Computed values

## gas-phase dissociative electron attachment e⁻ + AlH(NMe3) → Al(NMe3) + H⁻
B2GP-PLYP-D3(BJ)//ωB97X-D3(BJ) results
remark: not checked against measurements
0 K thermochemical limit for the reaction: 2.53 eV